Computed values

We ran WC on Hf3CN2 in C2/m (-3% biaxial strain in the (001) plane) and found that its mean density of states in a window of roughly ±0.4 eV centred on EF is 0.243 states/eV per atom.
We ran DFT (PBEsol) on ZrO₂ in #137 ([110] axis strained uniaxially by +1%) and found that its unit-cell edge length a is 3.600 angstrom, its c-axis length is 5.169 angstrom, its mass density is 6.108 g/cm3, its mean nearest-neighbour (NN) spacing is 2.080 angstrom, its shortest O–X distance (X in the first shell) is 2.080 angstrom and its maximum first-shell O–neighbour separation r_max is 2.080 angstrom. Experiment gives unstrained ZrO2 (tetragonal, P42/nmc) a = 5.11 Å (face-centred fluorite-type cell) and a density of 6.13 g/cm³.
When ordered Sc₀.₆In₀.₂Al₀.₂N in #160 ((0001) in-plane biaxial strain of +3%) is calculated with PET-OMat-S+D3(BJ) (machine-learned potential), the V/N is 11.4 Å^3/atom.
We ran MACE-MPA-0+D3(BJ) (machine-learned potential) on PbSi₂N₄ in #74 (remark: without LO-TO splitting) and found that its highest optical phonon frequency at Γ is 762 1/cm.